Simulation summary

When Mn5Ti6ZrSc4P8 in Cmm2 is calculated with DFT-r2SCAN (remark: doubtful), the average distance from Mn to its 5 nearest neighbors is 2.582 Å.
When MnTi3Zr2Sc2P4 in Cmm2 is calculated with DFT-r2SCAN, the average distance from Mn to its 5 nearest neighbors is 2.616 Å.